First-principles data

[ωB97X-D3(BJ)] gaseous GeBrI3⁻, doublet, anion of: bromotriiodogermane: lowest Hirshfeld spin population on one I atom = 0.23, highest Hirshfeld spin population on one I atom = 0.25